Calculated properties

CoNiCl6 (#162) / r2SCAN+rVV10 / theoretical band gap 0.00 eV
In2W3O12 (Pbcn) / DFT-PBEsol / formation energy from the elements -2.01 eV/atom
FeMnSb2O8 (Cmmm) / PET-OMat-S (machine-learned potential) / V/N 11.7 Å3/atom
Mn4NO (#109) / PET-OMat-S (machine-learned potential) (remark: not the ground state; doubtful: it relaxed to a cell whose proportions differ from the given one's by over 8%) / min. optical phonon freq. at Γ (imag. as negative) -133.9 cm⁻¹
AgNCO (#11) / evGW@r2SCAN / theoretical lowest direct bandgap 6.052 eV
Zr2Ni4ZnAl (P-3m1) / DFT (LDA) / electronic DOS in a window of about ±0.2 eV centered on the Fermi energy 0.694 states/eV per atom
HfMnSb (P4/nmm) / hybrid DFT (HSE06) / electronic DOS in a window of about ±0.2 eV centered on the Fermi energy 0.222 states/eV per atom
ordered CaSe0.25Te0.75 (#65) / DFT (r2SCAN) / compression modulus 42 GPa
Ti7FeN2 (#225) / MACE-MPA-0 (machine-learned potential) (remark: not the ground state; without LO-TO splitting) / highest phonon wavenumber at q = 0 (without LO–TO splitting) 575 cm⁻¹
Y2AuMg (#225), +2% isotropic strain within the (111) plane / WC / electronic DOS in a window of about ±0.2 eV centered on the Fermi energy 0.864 states/eV per atom / average electron speed at the Fermi level 3.343 10⁵ m/s
Zr2C (#164) / DFT-PBEsol / formation energy from the elements -0.65 eV/atom
ZrSnS2Se2 (#156), +2.4% biaxial (0001) strain at constant perpendicular cell length / r2SCAN+D3(BJ) / electron effective mass 0.48 m_e
LaScAl2O6 (#164), [11-20] axis strained uniaxially by +1.5% / DFT (r2SCAN) / photon energy at which the absorption coefficient reaches 10 μm⁻¹ 5.058 eV / reflectance at 589 nm 11.26 % / n at 589 nm 2.010 / k (589 nm) 0.000 / n at 193 nm 2.247 / k (193 nm) 0.551
Pd4Ag5 (#71) / EAM (force field) (remark: without LO-TO splitting) / highest phonon wavenumber at q = 0 (without LO–TO splitting) 176 cm⁻¹
Ni7Cu2 (#12) / EAM (force field) (remark: without LO-TO splitting) / highest phonon wavenumber at q = 0 (without LO–TO splitting) 287 cm⁻¹
SrPtTeO6 (#149) / N12 / min. optical phonon freq. at Γ (imag. as negative) 125.3 cm⁻¹ / relative permittivity ε_r (electronic contribution, averaged over directions) 4.271 / directionally averaged long-wavelength refractive index 2.067 / n_e − n_o -0.446
Hf3Ru2Ni (I4/mmm), I4/mmm order with 67% unlike pairs / hybrid DFT (HSE06) (remark: doubtful: it includes the strain energy of another functional's geometry) / formation energy from the elements -0.74 eV/atom
Nb2MnFeIr2Al2 (#115) / DFT (r2SCAN) / compression modulus 228 GPa
La3RhCd3Sn2 (P-62m) / mBEEF / theoretical band gap 0.00 eV
Au2CoSn (#216) / PBEsol+DMFT / largest lasting magnetic moment of any d shell in the paramagnetic regime 1.581 μB / maximum instantaneous local moment of a d shell 1.819 μB / m*/m_band 5.565
Al5PtCo2 (I4/mmm) / DFT-PBEsol / min. optical phonon freq. at Γ (imag. as negative) 59.67 cm⁻¹
Mn3Cu2Zn3 (#71) / DFT (r2SCAN) / V/N 13.6 Å3/atom
Sc2Ni2Zn (#71) / DFT (r2SCAN) / formation energy from the elements -0.50 eV/atom
Sr2Ti2SnO8 (#12) / DFT-PBEsol (remark: without LO-TO splitting) / highest phonon wavenumber at q = 0 (without LO–TO splitting) 665 cm⁻¹